{"compound": "BaSr(O2)2", "space_group": "C2/m", "method": "r²SCAN", "density ρ [g/cm^3]": 5.10, "cohesive energy (E_coh) [eV atom⁻¹]": 4.60}
{"compound": "BiSnI5", "space_group": "C2/m", "method": "r2SCAN+rVV10", "density ρ [g/cm^3]": 5.40, "decomposition energy ΔEd (compound minus competing phases) [meV/atom]": 9, "cohesive energy (E_coh) [eV atom⁻¹]": 2.41}
{"compound": "LuIrIn", "space_group": "P-62m", "method": "r²SCAN", "density ρ [g/cm^3]": 13.10, "decomposition energy ΔEd (compound minus competing phases) [meV/atom]": 9, "cohesive energy (E_coh) [eV atom⁻¹]": 5.40, "electronic density of states at the Fermi level N(EF) [per eV per atom]": 0.56}
{"compound": "YIrSn2", "space_group": "Cmcm", "method": "rev-vdW-DF2", "density ρ [g/cm^3]": 9.85, "decomposition energy ΔEd (compound minus competing phases) [meV/atom]": 48, "electronic density of states at the Fermi level N(EF) [per eV per atom]": 0.45}
{"compound": "CdZn2BeTe4", "space_group": "I-4, no. 82", "method": "r2SCAN+rVV10", "density ρ [g/cm^3]": 5.63, "decomposition energy ΔEd (compound minus competing phases) [meV/atom]": 19, "cohesive energy (E_coh) [eV atom⁻¹]": 2.80}
{"compound": "Sc3Hf2In3", "space_group": "P63/mcm", "method": "r²SCAN", "density ρ [g/cm^3]": 7.43, "decomposition energy ΔEd (compound minus competing phases) [meV/atom]": 81, "cohesive energy (E_coh) [eV atom⁻¹]": 4.34, "electronic density of states at the Fermi level N(EF) [per eV per atom]": 0.95}
{"compound": "TiVN", "space_group": "P4/nmm, no. 129", "method": "r²SCAN", "density ρ [g/cm^3]": 5.69, "decomposition energy ΔEd (compound minus competing phases) [meV/atom]": -23, "cohesive energy (E_coh) [eV atom⁻¹]": 6.06, "electronic density of states at the Fermi level N(EF) [per eV per atom]": 0.43}
{"compound": "Rb2BeSiTe2Se2", "space_group": "C2/c, no. 15", "method": "r2SCAN+rVV10", "density ρ [g/cm^3]": 4.01, "decomposition energy ΔEd (compound minus competing phases) [meV/atom]": 30, "cohesive energy (E_coh) [eV atom⁻¹]": 3.49}
{"compound": "Mg8(IO3)(SO4)7F", "space_group": "Cm", "method": "r2SCAN0", "density ρ [g/cm^3]": 3.22, "decomposition energy ΔEd (compound minus competing phases) [meV/atom]": 48}
{"compound": "CsZnScS3", "space_group": "Cmcm, no. 63", "method": "r2SCAN+rVV10", "density ρ [g/cm^3]": 3.82, "cohesive energy (E_coh) [eV atom⁻¹]": 4.34}
{"compound": "CsLu2CuTeSe3", "space_group": "Cmc21", "method": "r2SCAN+rVV10", "density ρ [g/cm^3]": 6.96, "decomposition energy ΔEd (compound minus competing phases) [meV/atom]": 96, "cohesive energy (E_coh) [eV atom⁻¹]": 4.62}
{"compound": "monoclinic InGaO3", "method": "PBEsol", "density ρ [g/cm^3]": 6.25, "decomposition energy ΔEd (compound minus competing phases) [meV/atom]": 10}
{"compound": "LuMnVO4", "space_group": "P4122", "method": "r²SCAN", "density ρ [g/cm^3]": 6.72, "decomposition energy ΔEd (compound minus competing phases) [meV/atom]": 51, "cohesive energy (E_coh) [eV atom⁻¹]": 6.21}
{"compound": "K3Pt4Sn4", "space_group": "I-43m, no. 217", "method": "r²SCAN", "density ρ [g/cm^3]": 8.13, "decomposition energy ΔEd (compound minus competing phases) [meV/atom]": 25, "cohesive energy (E_coh) [eV atom⁻¹]": 3.98, "electronic density of states at the Fermi level N(EF) [per eV per atom]": 0.29}
{"compound": "PrOs4As12", "space_group": "Im-3, no. 204", "method": "r²SCAN", "density ρ [g/cm^3]": 9.50, "decomposition energy ΔEd (compound minus competing phases) [meV/atom]": -3, "electronic density of states at the Fermi level N(EF) [per eV per atom]": 0.50}
{"compound": "V5WO12", "space_group": "Cmmm, no. 65", "method": "r²SCAN", "density ρ [g/cm^3]": 5.75, "decomposition energy ΔEd (compound minus competing phases) [meV/atom]": -16, "cohesive energy (E_coh) [eV atom⁻¹]": 6.24, "electronic density of states at the Fermi level N(EF) [per eV per atom]": 0.20}
{"compound": "CsTi18Mo3C18O6", "space_group": "P-62m", "method": "r²SCAN", "density ρ [g/cm^3]": 4.98, "cohesive energy (E_coh) [eV atom⁻¹]": 6.92, "electronic density of states at the Fermi level N(EF) [per eV per atom]": 0.201}
{"compound": "PdO2", "space_group": "Pnma", "method": "r²SCAN", "density ρ [g/cm^3]": 6.98, "decomposition energy ΔEd (compound minus competing phases) [meV/atom]": 11, "cohesive energy (E_coh) [eV atom⁻¹]": 3.70, "experimental value": "PdO2 (rutile, P42/mnm): density 7.44 g/cm³ (powder, pycnometric)"}
{"compound": "CaBeI4", "space_group": "P2_1/c, no. 14", "method": "r2SCAN+rVV10", "density ρ [g/cm^3]": 4.17, "decomposition energy ΔEd (compound minus competing phases) [meV/atom]": 33, "cohesive energy (E_coh) [eV atom⁻¹]": 3.20}
{"compound": "CaScHfN3", "space_group": "P3112", "method": "r²SCAN", "density ρ [g/cm^3]": 6.81, "decomposition energy ΔEd (compound minus competing phases) [meV/atom]": 66, "cohesive energy (E_coh) [eV atom⁻¹]": 6.35}
{"compound": "Mo16Ga7B16", "space_group": "Pmm2, no. 25", "system": "no spin", "method": "r²SCAN", "density ρ [g/cm^3]": 8.33, "cohesive energy (E_coh) [eV atom⁻¹]": 5.76, "electronic density of states at the Fermi level N(EF) [per eV per atom]": 0.242}
{"compound": "Fe3GaSe2", "space_group": "P6_3/mmc, no. 194", "method": "r²SCAN", "density ρ [g/cm^3]": 5.91, "decomposition energy ΔEd (compound minus competing phases) [meV/atom]": 157, "cohesive energy (E_coh) [eV atom⁻¹]": 3.86, "electronic density of states at the Fermi level N(EF) [per eV per atom]": 0.29}
{"compound": "MgTaN2", "space_group": "P6_3/mmc, no. 194", "method": "r²SCAN", "density ρ [g/cm^3]": 9.14, "cohesive energy (E_coh) [eV atom⁻¹]": 5.95}
{"compound": "Na3BiO4", "space_group": "P2/c, no. 13", "method": "r2SCAN+rVV10", "density ρ [g/cm^3]": 5.56, "decomposition energy ΔEd (compound minus competing phases) [meV/atom]": -76, "cohesive energy (E_coh) [eV atom⁻¹]": 3.74}